Computed values

Calculations on an unsupported nanowire of diameter 1.21 nm with its axis along [21̄1̄0], made of Ru in P6₃/mmc (periodic cell of 23 atoms, current parallel to the wire, at 300 K) with PBEsol on rescaled r2SCAN geometries (remark: not checked against measurements; functionals differ widely on its moments; its moments gain little, and may vanish with more k-points) yield a ballistic conductance (Fermi level shifted by -0.2 eV) of 19.6 G₀, a ballistic conductance (Fermi level shifted by -0.1 eV) of 20.0 G₀, a ballistic conductance (Fermi level shifted by +0.1 eV) of 22.1 G₀ and a ballistic conductance (Fermi level shifted by +0.2 eV) of 23.2 G₀.
Calculations on the gas-phase dissociation Si(NMe2)(OH) → Si(NMe2) + OH with B2GP-PLYP-D3(BJ)//ωB97X-D3(BJ) (remark: not checked against measurements) yield a bond dissociation energy at 0 K of 5.09 eV.
With RPBE, we obtain for Ni at the coincidence interface of Cu(111) with N-terminated WC-type TaN(0001) (one solute atom per 0.66 nm², matched at 4:3 surface cells, rotated by 30°, TaN strained by -0.6% and -0.6%) (remark: the same calculation in r2SCAN missed its lab check; an idealized interface, with no sites tried inside the TaN; the fracture surfaces are metastable) a Rice-Wang change in the work of separation per solute atom (negative if embrittling) (solute on the TaN fracture surface) of 0.24 eV.
Calculations on a Cl atom (bonded to Ti; accepting an H bond from O; one of 3 alike) of intact adsorbed TiCl4 on amorphous InGaZnO₄ surface with OH at an areal density of 6.9 nm⁻² (at a coverage of 0.86/nm²) with r2SCAN+rVV10 (remark: one small patch, and a learned potential made the glass; the surface is metastable, as it has a lower form; a bond of the surface opens) yield a bond length Cl-Ti of 2.27 Å, a hydrogen-bond length from H to its acceptor (accepted from O) of 2.55 Å and a height above the adsorbate-free surface's top heavy atom of 2.7 Å.
Calculations on the reaction SiH3I* → SiH2I* + H* on Si-terminated TaSi2(10-12) with rev-vdW-DF2 (remark: this method missed its lab check; it probably has a faster way to split; the saddle is mainly another motion than the bond's breaking) yield an activation barrier from the adsorbed reactant of 0.09 eV and an energy of the transition state relative to the gas-phase reactant of -0.33 eV.
With r2SCAN+rVV10, we obtain for dicarbonyl(methylcyclopentadienyl)(nitrosyl)molybdenum adsorbed on a full inhibitor layer of acetic acid (bound by AcOH → C2H3O* + O* + ½ H2; 3.9 per nm²), less one molecule per cell, on bare Mo(110) (1.54 nm² cell) (remark: not checked against measurements) a molecular adsorption energy (negative if bound) of -2.69 eV.
With ωB97M-V//PBE0-D3(BJ), we obtain for gaseous Ru(PF3)4 an energy of the triplet relative to the singlet of 43.1 kJ/mol.
With r2SCAN on r2SCAN+rVV10 geometries, we obtain for reacted EtI (split into C2H5 (on Co) and I (on Co)) on bare (0001)-oriented cobalt surface (at a coverage of 1.19/nm²) (remark: other products may be lower) a work function with the adsorbate of 4.15 eV.
With CCSD(T)//ωB97X-D3(BJ), we obtain for the gas-phase dissociative electron attachment e⁻ + GeMeCl → GeMe + Cl⁻ (remark: not checked against measurements) a thermochemical threshold energy at 0 K of 0.60 eV.
Calculations on gaseous InFBr⁺ (singlet, cation of: bromofluoroindium) with ωB97X-D3(BJ) yield a harmonic wavenumber (mode 1 of 4 in ascending order) of 109 cm-1, a harmonic wavenumber (mode 2 of 4 in ascending order) of 111 cm-1, a harmonic wavenumber (mode 3 of 4 in ascending order) of 318 cm-1 and a harmonic wavenumber (mode 4 of 4 in ascending order) of 722 cm-1.
With r2SCAN+rVV10//rev-vdW-DF2, we obtain for the decomposition of surface-bound SiH₂N(CH₃)₂ to surface-bound N(CH₃)₂ and SiH₂ on silicon-terminated NiSi₂(111) (remark: the same calculation in rev-vdW-DF2 missed its lab check) an activation barrier from the adsorbed reactant of 0.32 eV.
Calculations on the reaction Al(NMe2)3* → Al vacancy + Al(NMe2)3(g) at a top Al atom (originally bonded to 3 O and 3 F) on fluorinated α-Al₂O₃(0001) with 15.3 F/nm² (lateral cell area of 1.37 nm²) with ωB97M-V//r2SCAN+rVV10 (remark: not checked against measurements; the last uptake includes an O atom's return to its site) yield a desorption energy of the etch product of 1.24 eV.